formula & symmetry & system & functional & quadrupole coupling eQVzz/h of ⁶⁹Ga [MHz] & net spin on the atom (in its Voronoi cell) [electrons] \\
\hline
wurtzite GaN & P63mc & Al on Ga's site next to Ca on Ga's site, charge +1, spin 1, about C1 symmetry, nucleus: Ga with 4 N at 1.92 to 1.96 Å, 4.05 Å from the atom with the most spin & PBEsol on HSE06 geometries & 12.4 & -0.001 \\